Calculations on an O atom (bonded to 1 Ga and 2 Zn; 1.73 Å from the defect) at interstitial H (charge +1; as a hydroxyl; nearest metals Ga at 2.4 Å, Ga at 2.5 Å, Zn at 2.8 Å, Zn at 2.8 Å and Ga at 3.0 Å) in amorphous Ga-Zn mixed oxide with a molar Ga-to-Zn ratio of 1:1 with LAK on r2SCAN geometries (remark: such values missed their lab check; a learned potential made the glass) yield a quadrupole coupling C_Q of ¹⁷O of 2.41 MHz. With r2SCAN+rVV10 with PBEsol's Born charges and ε∞, we obtain for TiO2:Sr (rutile, 1 Sr_Ti + 1 V_O in 12 f.u.) (lowest-energy ordering found, stress-free lattice, symmetry P1, ideal rutile axes chosen so that a ≤ b, single domain, mechanically clamped response at 0 K) (remark: this method missed its lab check; the rutile cell is probably only metastable; the rutile cell is partly reconstructed; the rutile cell can't hold a distortion that may lower it; the cell is polar, so this may be a frozen ferroelectric's response; undoped rutile TiO2 comes out much too soft) a mean static permittivity of 61.6, a static permittivity along a of 57.6, a static permittivity along b of 67.4 and a static permittivity along c of 59.7. Calculations on CdTe (F-43m) with Cl on 3.12% of the Te sites (4.5×10²⁰ cm⁻³) (periodic array of neutral dopants, at the undoped r2SCAN+rVV10 lattice, no spin-orbit coupling) with LAK on r2SCAN geometries (remark: not checked against measurements) yield a shift of the valence band edge on doping (aligned at the host's cores) of -0.062 eV, a spectral weight kept by the valence band edge of 95 %, a share of the valence band edge on Cl of 0.4 %, a shift of the conduction band edge on doping (aligned at the host's cores) of -0.161 eV, a spectral weight kept by the conduction band edge of 92 % and a share of the conduction band edge on Cl of 1.5 %. With r2SCAN+rVV10, we obtain for an unsupported (001) nanosheet comprising 2 cationic layers of t-Hf0.5Zr0.5O2 (P42/nmc) (indexed using lattice parameters 3.6, 3.6 and 5.2 Å, alternating planes of hafnium and zirconium, uptake of 2 H2O per 26 Å² cell on each face) (remark: not checked against measurements; it may have no barrier to the lower form; sensitive to the arrangement of H; only metastable; the k-mesh can miss a band edge) an electron affinity (from the bulk band edge, face with the higher vacuum level) of 1.16 eV and an electron affinity (from the bulk band edge, face with the lower vacuum level) of 0.66 eV. Calculations on the reaction N2H4 → NHNH2* + H* (dissociative adsorption) on uncovered GaN(10-10) surface (0.99 nm² surface cell) with HSE06-D3(BJ)//r2SCAN+rVV10 (remark: r2SCAN+rVV10 missed its lab check on barriers) yield an activation barrier (from the adsorbed state) of 0.16 eV, a transition-state energy (relative to the separated reactants) of -1.91 eV and a reverse barrier of 0.66 eV. With r2SCAN on HSE06 geometries, we obtain for a Be_Al center in α-alumina (charge state 0, total spin 1/2, approximate point group C1) a net spin on all the Al atoms of -0.02 electrons, a net spin on all the Be atoms of 0.00 electrons and a net spin on all the O atoms of 1.02 electrons. Calculations on the reactant complex of the gas-phase ligand exchange CoCl2 + SiH2Cl2 → CoHCl + SiHCl3 (quartet) with ωB97X-D3(BJ) yield a Co-Cl distance (bond that the reaction breaks) of 2.16 Å, a Co-Cl Mayer bond order (bond that the reaction breaks) of 0.92, a Si-H distance (bond that the reaction breaks) of 1.47 Å, a Si-H Mayer bond order (bond that the reaction breaks) of 0.95, a Co-H distance (bond that the reaction forms) of 3.75 Å and a Co-H Mayer bond order (bond that the reaction forms) of 0.00. Calculations on a Ga atom (bonded to 5 O at 1.89 to 2.17 Å) in amorphous indium gallium zinc oxide with an atomic ratio of In:Ga:Zn = 3:1:1 (pristine structure from quench run 6) with HSE06 on r2SCAN geometries (remark: such values missed their lab check; a learned potential made the glass) yield a quadrupole coupling C_Q of ⁷¹Ga of 16.1 MHz. With r2SCAN molecular dynamics, we obtain for a recoiling S atom in MoS2 (2H polytype, bonded to 3 Mo, 150-atom cell at 0 K, at r2SCAN+rVV10's lattice, kicked along [0.8 -1 0.2 -0.14], 60° from pointing at a bonded neighbour, on a line that passes 1.4 Å from the S atom 2.8 Å ahead) a farthest excursion of the struck atom (after a recoil of 6.91 eV) of 1.64 Å, a farthest excursion of the struck atom (after a recoil of 8.29 eV) of 2.90 Å, a farthest excursion of the struck atom (after a recoil of 9.95 eV) of 3.37 Å, a farthest excursion of the struck atom (after a recoil of 11.9 eV) of 3.83 Å, a farthest excursion of the struck atom (after a recoil of 13.1 eV) of 5.89 Å and a farthest excursion of the struck atom (after a recoil of 14.3 eV) of 5.80 Å. With ωB97X-D3(BJ), we obtain for the gas-phase reaction of the precursor Rh(hfac)(CO)2 with the co-reactant NH3, giving RhH(hfac)(NH2)(CO)2 by oxidative addition (hfac: hexafluoroacetylacetonate) a Hirshfeld charge on the Rh in the first reactant of 0.25 e, a N-H distance (reacting bond in the second reactant) of 1.01 Å, a N-H Mayer bond order (reacting bond in the second reactant) of 1.00 and a Hirshfeld charge on the N in the second reactant of -0.33 e. With TASK on r2SCAN geometries, we obtain for ZnTe (F-43m) with Li on 6.25% of the Zn sites (1.1×10²¹ cm⁻³) (periodic array of neutral dopants, at the undoped r2SCAN+rVV10 lattice, no spin-orbit coupling) (remark: not checked against measurements) a band velocity relative to the undoped band's (corrected for the array's band folding, at the Fermi surface) of 0.94, a spectral weight kept by the unfolded band (at the Fermi surface) of 93 %, a share of the band on Li (at the Fermi surface) of 0.7 % and a share of the band on the replaced atom before doping (at the Fermi surface) of 1.1 %. Calculations on an O atom (neighbours Zn at 2.02 Å (which has 3 O), Zn at 2.11 Å (4 O), In at 2.20 Å (5 O), In at 2.22 Å (5 O); 3.0 Å from the defect) at an O vacancy holding one H (charge +1; as H on metal; the missing O was bonded to 4 Zn; nearest metals Zn at 1.9 Å, Zn at 2.0 Å, Zn at 2.2 Å, Zn at 2.3 Å and Zn at 2.7 Å) in amorphous In-Zn mixed oxide with a molar In-to-Zn ratio of 1:5 with HSE06 ΔSCF on r2SCAN geometries (remark: not checked against measurements; a learned potential made the glass; without the cell's charged background, about 0.2 eV higher per unit of positive charge) yield a core-level O 1s binding-energy shift (relative to its element's mean in the defect-free film) of 0.22 eV. Calculations on Si–Si bond rupture in aqueous medium with HF2⁻ as the etching species (silicon represented by the cluster SiF3–SiH2SiH3) (associative pathway, 3 additional explicit waters, etchant concentration 1 mol/L) with LC-ωPBE-D3(BJ)/SMD//B3LYP-D4 (remark: this method missed its lab check) yield a Gibbs energy barrier at 25 °C (largest rise from the reactants or any minimum reached first) of 74.5 kJ/mol and a log10 of the Eyring rate per bond in s⁻¹ (25 °C, 1 mol/L of etchant) of -0.3. Calculations on the gas-phase dissociative electron attachment e⁻ + YH(NEtMe)2 → Y(NEtMe)2⁻ + H with B2GP-PLYP-D3(BJ)//ωB97X-D3(BJ) (remark: not checked against measurements) yield a thermochemical threshold energy at 0 K of 2.30 eV. Calculations on an As_Al center in w-aluminum nitride (total magnetic moment 1 μB for q = -1 and 0 μB for q = -2) with HISS (remark: one charge is never the lowest (negative U); such values missed their lab check) yield an emission width at 0 K (hole capture at charge -2) of 0.54 eV. Calculations on O-deficient, La-doped monoclinic Hf0.75Zr0.25O2 (P21/c), 6.25% of cation sites holding La and 1.56% of O sites empty for charge neutrality (unstressed, disorder represented by a single Hf23Zr7La2O63 quasirandom cell) with DFT-LDA (remark: not checked against measurements) yield an energy relative to the polar Pca21 phase of -18.3 meV per formula unit. With ωB97M-V/C-PCM//B3LYP-D4, we obtain for the Ge-Ge bond-breaking attack of OH⁻(aq) on the GeH2(GeH3)-GeH3 cluster model of germanium (explicit solvation by 4 extra waters, 1 molar etchant, direct channel, not via an adduct) (remark: this method missed its lab check) a Gibbs energy of the reactant complex relative to the separated reactants (25 °C) of 39.2 kJ/mol, a Gibbs energy of the first transition state relative to the separated reactants (Ge-O forms and Ge-Ge breaks, 25 °C) of 103.0 kJ/mol, a Gibbs energy of the intermediate relative to the separated reactants (with the bond broken and a new group on the center, 25 °C) of 86.9 kJ/mol, a Gibbs energy of the second transition state relative to the separated reactants (H transfer, 25 °C) of 102.7 kJ/mol and a Gibbs energy of the product complex relative to the separated reactants (25 °C) of 39.7 kJ/mol. Calculations on a Si_Hf center in hafnium oxide [Pca2_1] (net spin moment: 0 μB for charge 0, 1 μB for charge -1, metastable defect configuration for charge 0) with DD-r2SCAN (remark: such values missed their lab check) yield a vertical photoionization energy (electron release from charge -1) of 3.81 eV and a vertical emission energy if radiative (hole capture at charge -1) of 3.06 eV. With DFT (r2SCAN), we obtain for platinum dialuminide [Fm-3m] (fluorite-type structure, at 4 GPa hydrostatic pressure, shear on (001) along [110] with other stresses relaxed, stress and strain relative to the pressurized state) (remark: past the first instability in r2SCAN) a strain enthalpy (at 31.5% shear strain) of 199.5 meV/atom and a strain enthalpy (at 35% shear strain) of 243.1 meV/atom. Calculations on the elementary step CHCCH* + * → CHC* + CH* on Rh(100) with RPBE//rev-vdW-DF2 (remark: not checked against measurements) yield a reaction energy (each species adsorbed separately) of -0.68 eV. Calculations on Te-doped GaP (F-43m, 7.7×10²⁰ cm⁻³, 3.12% of P sites substituted) (neutral dopants arranged periodically, fixed undoped r2SCAN cell, without spin-orbit interaction) with HSE06 on r2SCAN geometries (remark: not checked against measurements; the sampled k-points may miss some valleys) yield a Fermi level above the conduction band edge of 0.239 eV. With LAK on r2SCAN geometries, we obtain for an O atom (bonded to 1 Ga and 3 Zn; 2.77 Å from the defect) at interstitial H (charge +1; as a hydroxyl; nearest metals Zn at 2.3 Å, Zn at 2.3 Å, Zn at 2.4 Å, Zn at 2.6 Å and Zn at 2.9 Å) in amorphous Ga-Zn mixed oxide with a molar Ga-to-Zn ratio of 1:5 (remark: such values missed their lab check; a learned potential made the glass) a quadrupole coupling C_Q of ¹⁷O of -3.02 MHz. Calculations on a La_Zr-H_i pair in zircon (ZrSiO4) (charge +2, spin 1, about C1 symmetry, nucleus: O with 1 Si at 1.64 Å and 2 Zr at 2.15 to 2.79 Å, with the most spin) with DD-PBE0 on HSE06 geometries (remark: the defect's images may have set the spin's place) yield an isotropic ¹⁷O hyperfine coupling a of -19.8 MHz, an axial ¹⁷O hyperfine coupling b (A∥ = a + 2b) of -52.3 MHz, a quadrupole coupling eQVzz/h of ¹⁷O of -11.7 MHz and a net spin on the atom (in its Voronoi cell) of 0.651 electrons. Calculations on the aqueous cleavage of the Ge-Ge bond of GeH(GeH3)(OH)-GeH3 (a cluster model of germanium) by water (helped by H3PO4) (3 further explicit waters, etchant at 1 mol/L, an alternative to the lowest path found, direct path with no adduct) with ωB97M-V/C-PCM//B3LYP-D4 (remark: this method missed its lab check; the vibrations don't confirm a saddle; ωB97M-V's barriers for Ge and SiGe are far above those from measured etch rates) yield a Gibbs energy barrier at 25 °C (largest rise from the reactants or any minimum reached first) of 160.3 kJ/mol. With r2SCAN+rVV10, we obtain for the etch step (*O)SiF3 + HCl(g) → *OH + SiClF3(g) (HCl breaking the last Si-O back bond; once the site has reacted with 2 HF) on amorphous SiO2 terminated with free OH groups at 1.4 per nm² (initial coordination shell of the reacting Si: 3 F at 1.56, 1.57 and 1.58 Å plus 1 O at 1.59 Å, scissile bond 1.59 Å, supercell area 1.45 nm²) (remark: one patch of a glass that a learned potential made; one site of one small amorphous model; the surface is metastable, as it has a lower form) a length of the new O-H bond in the product of 0.96 Å. With r2SCAN+rVV10, we obtain for Sn(NMe2)4 adsorbed on hydroxylated bixbyite In2O3(111), with 3.4 bridging OH per nm² (coverage 0.56 × 10¹⁴ cm⁻², molecular state) (remark: a bond of the surface opens) a net Bader charge on the adsorbate of 0.11 e and a vacuum level shift on adsorption of -0.08 eV. With r2SCAN+rVV10, we obtain for a surface Ge atom (bonded to 3 Ge, and to Si of the adsorbate; 0.4 Å below the adsorbate-free surface's top heavy atom) beside the adsorbed product of the step SiH2(NEt2)2 → SiH2(NEt2)* + NEt2* on bare Ge(100), with buckled dimers (p(2×2)) (coverage 0.78 per nm²) (remark: the product may have lower forms) a shortest bond length Ge-Ge of 2.47 Å, a longest bond length Ge-Ge of 2.50 Å and a bond length Ge-Si (to the adsorbate) of 2.41 Å. With HSE06-D3(BJ)//r2SCAN+rVV10, we obtain for the reaction SnH3* + H* → SnH2* + H2(g) (elimination from an adsorbed fragment; the group's H leaves with the other site's H) at two bonded surface atoms (Ge-SnH3 and Ge-H) on otherwise hydrogen-covered (110) surface of silicon (1.25 nm² supercell) (remark: not checked against measurements; the path's product lies well above the lowest) a reverse barrier (from the adsorbed products) of 0.19 eV. With HISS + one-dimensional multiphonon theory with HSE06 coupling, we obtain for a Pt_Si-O_i pair in diamond cubic silicon (total magnetic moment 1 μB for q = +1 and 0 μB for q = 0) (remark: from an extrapolated curve; such values missed their lab check badly, and real capture can be far faster) a direct multiphonon capture cross-section at 300 K (hole capture at charge 0) of 5.1e-14 cm². With DFT (r2SCAN), we obtain for an O atom (bonded to 3 In and 1 Ga at 1.87 to 2.35 Å) in amorphous In-Ga-Zn oxide (In:Ga:Zn = 2:1:2) (defect-free, quenched sample 6) (remark: such values missed their lab check; a learned potential made the glass) a quadrupole coupling C_Q of ¹⁷O of -4.46 MHz and a field-gradient asymmetry η of 0.67. With LC-ωPBE-D3(BJ)/SMD//B3LYP-D4, we obtain for Si–N bond cleavage in the silicon nitride cluster model Si(NHSiH3)F2-NHSiH3 by two HF molecules in aqueous solution (reactants plus 3 explicit H2O, preformed etchant complex conc. 1 M, associative mechanism) (remark: this method missed its lab check) a Gibbs energy of the fifth transition state relative to the separated reactants (2 H transfers, 25 °C) of -38.1 kJ/mol, a Gibbs energy of the fifth intermediate relative to the separated reactants (adduct, 25 °C) of -60.9 kJ/mol, a Gibbs energy of the sixth transition state relative to the separated reactants (Si-N breaks, 25 °C) of -12.2 kJ/mol and a Gibbs energy of the product complex relative to the separated reactants (25 °C) of -81.2 kJ/mol. With DFT (r2SCAN), we obtain for V_O in a-In-Ga-O (In:Ga = 1:5) (electron chemical potential at the CBM, 32 sampled sites that can bind excess electrons) (remark: a learned potential made the glass; not checked against measurements) a share of sites whose stable charge is +2 of 78 % and a share of sites whose stable charge is 0 of 22 %.